Computed values

Ta3CSe3 (space group R-3) by r2SCAN+rVV10 => λ_dip (reflectance) 580 nm, dip reflectance 40 %
La2MgIr3P4 (space group P-4m2, #115) by r²SCAN => λ_dip (reflectance) 480 nm, dip reflectance 35 %
ScVSn (space group P4/nmm, #129) by r²SCAN => λ_dip (reflectance) 530 nm, dip reflectance 41 %
Ti4C2SbTe (space group P-6m2, #187) by r²SCAN => λ_dip (reflectance) 430 nm, dip reflectance 39 %